Simulation summary

## Zr-Sn compound Zr3Sn, film with its surfaces parallel to the (001) planes, approximately 10 Å thick, with Al on the outermost Sn sites
HSE06 results
computed band gap E_g: 0.0 eV

## tetragonal In2GaP2Sb (I-4m2, No. 119)
HSE06 results
computed band gap E_g: 0.8 eV

## Ta2Pd4Au3 (C2/m), (001) surface, 16.3 Å film
HSEsol results
computed band gap E_g: 0.0 eV

## tetragonal Ti-Nb-Mn compound TiNb2Mn3 (P4/mmm, No. 123)
PBEsol results
computed band gap E_g: 0.0 eV